Computed values

Calculations on the reaction Ni(Me-amd)2(g) + 1/3 Si3H8(g) → NiSi(s) + 2 CH3NC(CH3)NCH2(g) + 7/3 H2(g) (Me-amd: N,N'-dimethylacetamidinate) with optB88-vdW//rev-vdW-DF2 (remark: this method missed its lab check, putting depositions too far uphill) yield a reaction energy (electronic) of 0.74 eV, a reaction free energy at 200 °C with each gas at 1 bar of -1.45 eV, a reaction free energy at 300 °C with each gas at 1 bar of -1.83 eV and a reaction free energy at 400 °C with each gas at 1 bar of -2.22 eV.

Calculations on the conversion of 5 MoF6 and 13 SiH3CH3 gas molecules into one formula unit of solid Mo5Si3 plus 10 SiF3CH3, 18 H2 and 3 CH4 in the gas phase with rev-vdW-DF2 (remark: this method missed its lab check, putting depositions too far uphill) yield a reaction energy (electronic) of -38.28 eV, a reaction free energy at 200 °C with each gas at 1 bar of -45.00 eV, a reaction free energy at 300 °C with each gas at 1 bar of -46.32 eV and a reaction free energy at 400 °C with each gas at 1 bar of -47.67 eV.

With rev-vdW-DF2, we obtain for the reaction 1/2 [Cu(Me-amd)]2(g) + [Al(CH3)2Cl]2(g) → Cu(s) + Al(Me-amd)Cl2(g) + Al(CH3)3(g) + CH3(g) (Me-amd: N,N'-dimethylacetamidinate) (remark: this method missed its lab check, putting depositions too far uphill) a reaction energy (electronic) of 1.17 eV, a reaction free energy at 200 °C with each gas at 1 bar of -0.24 eV, a reaction free energy at 300 °C with each gas at 1 bar of -0.51 eV and a reaction free energy at 400 °C with each gas at 1 bar of -0.77 eV.

Calculations on the reaction of one Mo(C6H6)2, one Si2Cl6 and 3 H2, all in the gas phase, to give one solid MoSi2 plus 2 gaseous C6H6 and 6 gaseous HCl with optB88-vdW//rev-vdW-DF2 (remark: this method missed its lab check, putting depositions too far uphill) yield a reaction energy (electronic) of 1.96 eV, a reaction free energy at 200 °C with each gas at 1 bar of -0.21 eV, a reaction free energy at 300 °C with each gas at 1 bar of -0.66 eV and a reaction free energy at 400 °C with each gas at 1 bar of -1.10 eV.

With RPBE//rev-vdW-DF2, we obtain for the reaction 5 Ti(N(CH3)2)2Cl2(g) + 11 Si2Cl6(g) → Ti5Si3(s) + 19 SiCl4(g) + 10 CH3NCH2(g) + 5 H2(g) (remark: this method missed its lab check, putting depositions too far uphill) a reaction energy (electronic) of 13.83 eV, a reaction free energy at 200 °C with each gas at 1 bar of 1.23 eV, a reaction free energy at 300 °C with each gas at 1 bar of -0.93 eV and a reaction free energy at 400 °C with each gas at 1 bar of -3.08 eV.

Calculations on the reaction 1/2 [NiCl2]2(g) + 1/3 B2H6(g) → Ni(s) + 2/3 BCl3(g) + H2(g) with optB88-vdW//rev-vdW-DF2 (remark: this method missed its lab check, putting depositions too far uphill) yield a reaction energy (electronic) of -1.72 eV, a reaction free energy at 200 °C with each gas at 1 bar of -2.11 eV, a reaction free energy at 300 °C with each gas at 1 bar of -2.16 eV and a reaction free energy at 400 °C with each gas at 1 bar of -2.22 eV.

Calculations on PtF6 (g) + 3 CH3CH(CH3)OH (g) = Pt (s) + 3 CH3C(CH3)O (g) + 6 HF (g) with optB88-vdW//rev-vdW-DF2 (remark: this method missed its lab check, putting depositions too far uphill) yield a reaction energy (electronic) of -6.19 eV, a reaction free energy at 200 °C with each gas at 1 bar of -10.14 eV, a reaction free energy at 300 °C with each gas at 1 bar of -10.89 eV and a reaction free energy at 400 °C with each gas at 1 bar of -11.64 eV.

Calculations on the net reaction Ti(C6H6)2(g) + 2SiH3CH3(g) = TiSi2(s) + C6H6(g) + 4C2H2(g) + 5H2(g) with optB88-vdW//rev-vdW-DF2 (remark: this method missed its lab check, putting depositions too far uphill) yield a reaction energy (electronic) of 9.31 eV, a reaction free energy at 200 °C with each gas at 1 bar of 4.02 eV, a reaction free energy at 300 °C with each gas at 1 bar of 3.08 eV and a reaction free energy at 400 °C with each gas at 1 bar of 2.12 eV.